Ruddlesden–Popper Ba₃Sn₂O₇, Cr_Sn center, 1 in 4
functional: GGA-PBEsol
energy of substitution: -0.17 eV

ZrRhSb (space group F-43m)
functional: GAM
mean atomic volume: 21.1 Å3/atom

Hf₃ZrN₃ (space group R3m), As_N center (site 3 of 3), 1 in 12
functional: HSE06 hybrid DFT
density of states within about 0.4 eV of the Fermi energy: 0.331 states/eV per atom

Fe4Pt3Ni (space group P4/mmm), (110) surface, 3.8 Å film
functional: GGA-PBEsol
surface energy: 2.48 J/m^2

Sc2Si3 (space group Fdd2), (100) surface, 9.0 Å film
functional: r2SCAN meta-GGA
theoretical energy gap: 0.00 eV

LaAlF₆ (space group Fm-3m)
functional: r2SCAN meta-GGA
mean atomic volume: 17.7 Å3/atom

NaGeP (space group P6₃mc)
functional: r2SCAN-L
remark: doubtful: it includes the strain energy of another functional's geometry
formation energy per atom: -0.36 eV/atom

MgTiIrPt (space group I-4m2)
functional: rMS-RPBEl
density of states within about 0.2 eV of the Fermi energy: 0.277 states/eV per atom
average Fermi velocity: 6.603 10⁵ m/s